Calculated properties

DFT-r2SCAN gives tetragonal CrMoN3 [P4/nmm] a heat of formation of -0.27 eV/atom. DFT-r2SCAN predicts that TlGa2ClF6 [Pc] has a heat of formation of -2.53 eV/atom.